Computed values

When the recoil ejection of Hf from the surface of bare a-HfO2 modified by 2:1 F-for-O replacement (0.8/nm²) (Hf given 19.77 eV along the outward surface normal, 5 Hf-O and 1 Hf-F bonds to the rest of the surface, Δz = 1.08 Å below the highest atom, 1.19 nm² cell, 0 K, single run) is calculated with r2SCAN molecular dynamics (remark: a learned potential made the glass), the increase in potential energy at t = 109.08 fs is 11.22 eV, the increase in potential energy at t = 139.98 fs is 13.18 eV, the increase in potential energy at t = 170.22 fs is 13.25 eV, the increase in potential energy at t = 207.82 fs is 14.48 eV and the increase in potential energy at t = 246.99 fs is 14.90 eV.

When an O atom (bonded to 2 In and 2 Ga at 1.93 to 2.26 Å) in amorphous InGaZnO_x (In/Ga/Zn molar ratio 2/3/1) (undefected host, quenched structure no. 5) is calculated with r2SCAN with semicore states (remark: such values missed their lab check; a learned potential made the glass), the ¹⁷O C_Q is 2.41 MHz.

When the reaction AlH2(Me-amd)* → AlH(Me-amd)* + H* on Co(0001) (Me-amd: N,N'-dimethylacetamidinate) is calculated with RPBE//rev-vdW-DF2 (remark: this method puts whole depositions too far uphill), the ΔE_rxn (species adsorbed separately) is -1.50 eV.

We ran r2SCAN+rVV10 on zinc blende Al0.67Sc0.33N with Ca on 8.33% of the cation sites and Hf on 8.33% of the cation sites (stress-free, one quasi-random Al24Sc16Hf4Ca4N48 cell) and found that its volume per cation site is 25.10 Å3.

We ran optB86b-vdW on a PtSSe (Se-Pt-S from the bottom) on SnS2 bilayer as its top layer slides from the AbC AcB into the AbC BaC stacking (stacking listed bottom to top, anions in uppercase, layers strained to a common in-plane lattice constant) (remark: not checked against measurements) and found that its cell parameter a is 3.646 Å, its change in electrostatic potential difference across the slab (vacuum above minus vacuum below) is -208.7 mV and its 2D ferroelectric polarization (half the magnitude of the out-of-plane dipole change per area on switching) is 0.924 pC/m.

When c-C(CCH2)CCHCHCH on CoSi2(110) with mixed Co/Si termination is calculated with rev-vdW-DF2, the nearest surface Co distance from adsorbate C is 2.05 Å, the nearest surface Si distance from adsorbate C is 1.85 Å and the longest C-C bond length in the adsorbate is 1.47 Å.

When a pair made of aluminum-site carbon and aluminum-site zinc (CAl–ZnAl) in alpha-alumina (charge -1, spin 1/2, about C1 symmetry, nucleus: Al with 6 O at 1.76 to 2.22 Å, 3.21 Å from the atom with the most spin) is calculated with DD-PBE0 on HSE06 geometries, the ²⁷Al quadrupolar coupling constant is 9.70 MHz and the atomic spin population (Voronoi partitioning) is 0.006 electrons.

We ran HSE06 on r2SCAN geometries on an O atom (bonded to 1 In and 3 Zn; 2.96 Å from the defect) at an O vacancy with one H 2.6 Å away (charge -1; as H on metal; the missing O was bonded to 2 In and 1 Zn; the metals nearest to the vacant site are Zn at 1.7 Å, In at 1.7 Å, In at 1.9 Å, In at 3.2 Å and Zn at 3.7 Å) in amorphous In-Zn mixed oxide with a molar In-to-Zn ratio of 1:2 (remark: such values missed their lab check; a learned potential made the glass; metals trap two of the electrons, and in HSE06 such forms are almost never as stable as charge +1) and found that its ¹⁷O C_Q is -2.72 MHz.

We ran LAK with a full core hole on r2SCAN geometries on an O atom (neighbours Ga at 1.83 Å (which has 4 O), Ga at 1.89 Å (4 O), Ga at 2.14 Å (5 O); 1.45 Å from the defect) at an O vacancy (charge +2; the missing O was bonded to 1 In and 2 Ga; nearest metals Ga at 1.7 Å, Ga at 2.3 Å, In at 2.5 Å, Ga at 3.0 Å and Ga at 3.2 Å) in amorphous In-Ga mixed oxide with a molar In-to-Ga ratio of 1:5 (broadening width 1 eV, energies corrected to reproduce the experimental peak in ZnO) (remark: such values missed their lab check; a learned potential made the glass) and found that its E_onset (O K-edge, σ = 0.25 Mb) is 532.02 eV, its absorption-weighted mean photon energy ⟨E⟩ at the O K edge from 528 to 548 eV is 538.66 eV, its energy position of peak 1 of 3 in the O K-edge X-ray absorption near-edge structure is 533.9 eV, its photon energy of O K-edge absorption peak 2 of 3 is 539.9 eV and its O K-edge XANES peak position (peak 3 of 3) is 546.4 eV.

We ran r2SCAN+rVV10 on the etch step H(g) → H (on the site's neighbour Ge), with the surface's Ge-Ge parted (the first reaction of H• near the Ge-Ge back bond of (*Ge)(*Si)(*SiF)GeF) on Si0.5Ge0.5(100)-(2×1), with one F on each dimer atom (near the site: one Ge that starts bonded to Si at 2.37, Ge at 2.43, Ge at 2.45 and Ge at 2.45 Å, 1.22 nm² cell) (remark: one random arrangement of the alloy) and found that its Ge–H distance of the newly created bond at the product geometry is 1.56 Å.

When a T-phase (P42/nmc) ZrO2 (101) film with 6 layers of metal ions and vacuum on both sides (hkl for a 3.6 × 3.6 × 5.2 Å cell, bare, 1 × (Zr → Be) and 1 V_O per 45 Å² cell, dopants mid-slab) is calculated with r2SCAN+rVV10 (remark: not checked against measurements; the doped film is only metastable), the Be incorporation energy per Be (wurtzite BeO in, monoclinic ZrO2 out) is 2.735 eV per Be and the absolute change in vacuum-level offset upon doping is 0.29 eV.

We ran ωB97M-V/SMD//B3LYP-D4 on Ti-O bond scission in Ti(OH)3-OSi(OH)3 (Ti silicate cluster model) by aqueous HF in the presence of H3O⁺ (with 3 extra waters treated explicitly, 1 mol L⁻¹ preassembled etchant, metal first coordinates the incoming group) (remark: this method missed its lab check; the metal has fewer neighbors than in many solids, so may react far more easily than its film; the metal may hold too few waters; ωB97M-V's barriers on metals are below measured ones; forms with a further bridge, which can be much lower, were left out) and found that its gas-phase ΔEel part of the activation Gibbs energy at 25 °C is 57.4 kJ/mol, its continuum solvation contribution to the Gibbs energy of activation at 25 °C is -16.9 kJ/mol, its ΔZPVE term in ΔG‡ (25 °C) is -1.8 kJ/mol and its -TΔS term in the Gibbs free energy barrier at 25 °C is 0.8 kJ/mol.